Calculated properties

With r2SCAN+rVV10, we obtain for the reaction 1/2 F2(g) → F(surface) on initially clean, unterminated 4H-SiC(11$\bar{2}$0) after adsorbing 14.9 nm⁻² of F (A = 1.07 nm² per surface cell) (remark: this method missed its lab check on metals; a rebuilt layer, which a real surface needn't reach) a mean energy of reaction for building up this coverage from zero of -4.47 eV and a ΔE$_r$ averaged over the coverage interval starting at 11.2 nm⁻² and ending at this coverage of -4.06 eV.